Calculated properties

We ran r2SCAN on Cu3Sn4 [P-3m1] and found that its ρ is 7.775 g/cm3, its average nearest-neighbor distance is 2.618 Å, its cell length a is 4.037 Å, its unit-cell edge length c is 10.07 Å and its avg. NN distance at the Cu site (6 neighbors) is 2.642 Å.
When SbAl4PAs4 [Imm2] is calculated with PBEsol, the DOS within ~0.2 eV of E_F is 0.264 states/eV per atom.